gaseous Ru(allyl)Br(CO)3 (name: (allyl)bromotricarbonylruthenium) was studied in ωB97M-V without VV10//ωB97X-D3(BJ) (remark: not checked against measurements), where its rotationally averaged electronic polarisability in the static limit equals 20.3 Å3. Within r2SCAN, an O atom (bonded to 3 In and 1 Zn at 2.00 to 2.40 Å) in a-InGaZnO (In:Ga:Zn = 2:1:1) (pristine structure from quench run 1) (remark: such values missed their lab check; a learned potential made the glass) is found to have a ¹⁷O quadrupole coupling C_Q (eQV_zz/h) of 3.84 MHz and a quadrupole asymmetry parameter η of 0.26. An In atom (bonded to 5 O; to 6 O without the defect; 2.22 Å from the defect) at an O vacancy (charge 0; the missing O was bonded to 3 In; nearest metals In at 1.6 Å, In at 2.0 Å, In at 2.2 Å, Ga at 3.0 Å and Zn at 3.2 Å) in a-InGaZnO (In:Ga:Zn = 4:2:3) was studied in r2SCAN (remark: such values missed their lab check, which had only other elements; a learned potential made the glass), where its ¹¹⁵In NMR quadrupolar coupling parameter C_Q equals -291 MHz and its quadrupole asymmetry parameter η equals 0.34. Within RPBE//rev-vdW-DF2, AlH(CH3) adsorbed on the mixed aluminum/nickel-terminated (110) face of NiAl already covered with 8.5 CO species per square nanometer (0.94 nm² surface supercell) (remark: the same calculation in rev-vdW-DF2 missed its lab check on clean surfaces; the layer rearranges into a higher form than its reference, and a lower one may exist) is found to have a reaction energy for formation from Al(s) and CH4(g) of 1.18 eV. The (132) surface of Al3Sc (L12 structure, unreconstructed, vicinal to (111), lowest-energy edge termination in PBEsol at midway chemical potentials, whose least coordinated atom is Sc with 6 neighbours, with 0.33 more Sc atoms per period than the crystal and its terraces would have) was studied in RPBE on rescaled PBEsol geometries (remark: not checked against measurements), where its work function Φ equals 3.42 eV. Within r2SCAN+rVV10, the reaction SiH2Cl2(g) → SiH2Cl* + Cl* (dissociative adsorption) at two bonded surface atoms (bare Ge and bare Ge) on otherwise H-covered Ge(110) (1.36 nm² cell) (remark: this method missed its lab check on barriers) is found to have an energy barrier measured from the adsorbed state of 0.41 eV, a transition-state energy relative to the separated reactants of 0.05 eV, a reverse activation energy of 1.63 eV and an energetic span δE, max(Ej − Ei) with state j after state i of 0.41 eV. Within r2SCAN+rVV10//rev-vdW-DF2, CNH2 on Ni/Si-terminated NiSi(111) (remark: the same calculation in rev-vdW-DF2 missed its lab check) is found to have a formation energy (gas-phase references: CH4, NH3, H2) of 1.34 eV. Within rev-vdW-DF2, Ti(CH3NCH2)/TiSi(210) (Si termination, lattice parameters b < c < a) is found to have a nearest surface Si distance from adsorbate Ti of 2.43 Å, a shortest bond from adsorbate Ti to surface Ti of 2.88 Å, a nearest surface Ti distance from adsorbate N of 2.15 Å, a maximum Ti–C bond distance in the adsorbate of 2.55 Å, a maximum C–H bond distance in the adsorbate of 1.15 Å and a Ti–N bond distance in the adsorbate of 2.04 Å.